Formula; Symmetry; Case; Functional; Remark; Formation energy with Fermi level in mid gap [eV]
Ga2 S1 Si1; #122; point defect H_i, in the growth that favours it most; r2SCAN with HSE06 band edges; -; 1.62
Nb2 Ni1 Ru1 Sn2; #122; point defect N_Sn, in the growth that favours it most; r2SCAN with HSE06 band edges; further charges may be stable; 5.93
Cd2 Mg1 Se4 Zn1; #82; point defect Li_Mg, in the growth that favours it most; r2SCAN+rVV10 with HSE06 band edges; further charges may be stable; 0.28
Cu3 Ga3 Se8 Si1; #81; point defect Cr_Cu, site 1a at 0 0 0, in the growth that favours it most; r2SCAN with HSE06 band edges; -; 1.27
Ba2BiInSe5; Cmc21; Sn on Bi's site, in the growth that favours it most; r2SCAN+rVV10 with HSE06 band edges; -; 0.32
Au1 Ba1 F1 S1; #67; point defect O_F, in the growth that favours it most; r2SCAN with HSE06 band edges; -; 0.42
La1 O12 Sb5; #166; point defect F_O, site 18h at 0.12 0.88 0.13, in the growth that favours it most; r2SCAN with HSE06 band edges; -; 0.66
Ag2 In2 S3 Se1; #5; point defect F_S, site 2b at 0 0.25 0.5, in the growth that favours it most; r2SCAN+rVV10 with HSE06 band edges; further charges may be stable; 1.01